At the r²SCAN level, MgSc2Sn (P4/mmm) (remark: without LO-TO splitting) shows a highest optical phonon frequency at Γ of 275 cm^-1. According to PBEsol, RbNaAg2Se2 (P-3m1) has a lowest q = 0 optical phonon frequency ν_opt (minus sign if imaginary) of 45.76 cm^-1.